Calculated properties

With r²SCAN, we obtain for AlSiCN [P3m1, No. 156] a lattice constant a of 3.091 Å, a lattice constant c of 5.022 Å, a density of 3.241 g/cm³, a mean distance to the nearest neighbour of 1.846 Å, a shortest distance from C to its first shell of neighbours of 1.871 Å and a longest distance from C to its first shell of neighbours of 2.003 Å.
Calculations on ZnTiO3 [Cmc21] with r²SCAN yield a lattice constant a of 3.020 Å, a lattice constant b of 13.71 Å, a lattice constant c of 5.093 Å, a density of 5.080 g/cm³, a mean distance to the nearest neighbour of 1.890 Å and a shortest distance from O to its first shell of neighbours of 1.841 Å. Experiment gives ZnTiO3 (R-3) a density of 5.16 g/cm³.
Calculations on AlHf2Si2 [Immm, No. 71] (under biaxial strain of -1.6% in the (010) plane) with r²SCAN yield a lattice constant a of 3.784 Å, a lattice constant b of 5.652 Å, a lattice constant c of 7.631 Å, a density of 8.956 g/cm³, a mean distance to the nearest neighbour of 2.550 Å and a shortest distance from Hf to its first shell of neighbours of 2.746 Å.
Calculations on RuLiF6 [P312, No. 149] (under biaxial strain of +3% in the (11-20) plane) with HSE yield a lattice constant a of 5.047 Å, a lattice constant c of 4.796 Å, a density of 3.568 g/cm³, a mean distance to the nearest neighbour of 1.886 Å, a shortest distance from Ru to its first shell of neighbours of 1.853 Å and a longest distance from Ru to its first shell of neighbours of 1.862 Å.